| Crystal | Symmetry | System | Functional | Result | expt. |
|---|---|---|---|---|---|
| Bi4S3Te3 | Cm, No. 8 | (100)-plane biaxial strain: +0.8% | PBE+D3(BJ) | lattice constant a 19.23 Å; lattice constant b 4.228 Å; lattice constant c 7.306 Å; density 7.411 g/cm³; mean distance to the nearest neighbour 2.931 Å; shortest distance from Bi to its first shell of neighbours 2.765 Å | - |
| MoReS2Se2 | Cm, No. 8 | - | PBE+D3(BJ) | lattice constant a 12.50 Å; lattice constant b 3.171 Å; lattice constant c 5.555 Å; density 7.694 g/cm³; mean distance to the nearest neighbour 2.428 Å; β of the conventional cell 98.69 ° | - |
| WMo4 | Fmmm, No. 69 | (001)-plane biaxial strain: -1% | PBE | lattice constant a 3.135 Å; lattice constant b 4.439 Å; lattice constant c 22.57 Å; density 12.00 g/cm³; mean distance to the nearest neighbour 2.717 Å; shortest distance from W to its first shell of neighbours 2.717 Å | - |
| SnSi5Ge6 | P3m1 | - | r2SCAN | lattice constant a 3.972 Å; lattice constant c 19.76 Å; density 4.273 g/cm³; mean distance to the nearest neighbour 2.420 Å; shortest distance from Sn to its first shell of neighbours 2.541 Å; longest distance from Sn to its first shell of neighbours 2.639 Å | - |
| BaPbSn2O6 | I-42m, No. 121 | - | PBE | lattice constant a 5.846 Å; lattice constant c 8.409 Å; density 7.835 g/cm³; mean distance to the nearest neighbour 2.223 Å | - |
| Gd2NdRhGa10 | Pmmm, No. 47 | - | PBE+U | lattice constant a 4.240 Å; lattice constant b 4.294 Å; lattice constant c 15.58 Å | - |
| BaPbHf2O6 | P4/mmm | at 5 GPa | PBEsol | lattice constant a 4.101 Å; lattice constant c 8.199 Å; density 9.602 g/cm³; mean distance to the nearest neighbour 2.216 Å; shortest distance from Pb to its first shell of neighbours 2.896 Å; longest distance from Pb to its first shell of neighbours 2.900 Å | - |
| SnI2 | P42/mnm, No. 136 | - | PBE | lattice constant a 7.620 Å; lattice constant c 4.707 Å; density 4.527 g/cm³; mean distance to the nearest neighbour 3.202 Å | SnI2 (C2/m): density = 5.28 g/cm³ (298 K) |
| SrPtAs | P63/mmc | -2.4% uniaxial strain along [1-100] | PBE | lattice constant a 4.233 Å; lattice constant c 9.144 Å; density 8.222 g/cm³; mean distance to the nearest neighbour 2.740 Å; shortest distance from As to its first shell of neighbours 2.454 Å; longest distance from As to its first shell of neighbours 2.473 Å | unstrained SrPtAs (modified Ni2In type, P63/mmc): a = 4.246, c = 8.967 Å |
| In2CO | P4/mmm, No. 123 | (001)-plane biaxial strain: -2% | PBE | lattice constant a 3.370 Å; lattice constant c 4.722 Å; density 7.977 g/cm³; mean distance to the nearest neighbour 2.361 Å; shortest distance from C to its first shell of neighbours 2.361 Å; longest distance from C to its first shell of neighbours 2.383 Å | - |
| BiMn5Co2O12 | C2/m | - | PBE+U | lattice constant a 10.60 Å; lattice constant b 7.452 Å; lattice constant c 7.512 Å; β of the conventional cell 134.8 ° | - |
| RuNbO4 | Cmmm, No. 65 | uniaxial [100] strain of +1.6% | PBE | lattice constant a 6.805 Å; lattice constant b 6.750 Å; lattice constant c 3.021 Å; density 6.173 g/cm³; mean distance to the nearest neighbour 2.023 Å; shortest distance from O to its first shell of neighbours 2.014 Å | - |
| CdZnF4 | Cmmm, No. 65 | - | PBEsol | lattice constant a 6.953 Å; lattice constant b 6.997 Å; lattice constant c 3.290 Å; density 5.266 g/cm³; mean distance to the nearest neighbour 2.061 Å | - |
| RuNi3Ge3Si | Pm, No. 6 | (001)-plane biaxial strain: +1.2% | PBEsol | lattice constant a 5.608 Å; lattice constant b 3.180 Å; lattice constant c 5.992 Å; density 8.130 g/cm³; mean distance to the nearest neighbour 2.352 Å; shortest distance from Ni to its first shell of neighbours 2.280 Å | - |
| Pb2TiRuO6 | Pmm2, No. 25 | (001)-plane biaxial strain: -1.6% | PBE | lattice constant a 3.892 Å; lattice constant b 7.892 Å; lattice constant c 4.068 Å; density 8.762 g/cm³; mean distance to the nearest neighbour 2.059 Å; shortest distance from Pb to its first shell of neighbours 2.576 Å | - |
| rock-salt AlAs | Fm-3m, No. 225 | - | PBEsol | lattice constant a 5.256 Å; density 4.661 g/cm³; mean distance to the nearest neighbour 2.628 Å | AlAs (cubic, F-43m): density = 3.76 g/cm³ (300 K) |